{"compound": "Cd3PBrI2", "space_group": "Pm", "system": "[010] axis strained uniaxially by -0.75%", "method": "DFT-PBEsol", "lowest optical phonon at the zone centre (negative if imaginary) [cm⁻¹]": 23.17}
{"compound": "CuNa2CsO2", "space_group": "I4/mmm", "method": "GAM", "mean electron effective mass [m_e]": 0.49}
{"compound": "VRb2Cl3F", "space_group": "Immm", "system": "[001] axis strained uniaxially by +2.4%", "method": "PBE0-1/3", "remark": "not the ground state", "net magnetic moment [μB/atom]": 0.43}
{"compound": "Al2Ir3Zr2", "space_group": "R-3m", "system": "at the lattice parameters of Zr2Ir3In2", "method": "DFT (r2SCAN)", "remark": "without LO-TO splitting", "highest zone-center phonon frequency [cm-1]": 254}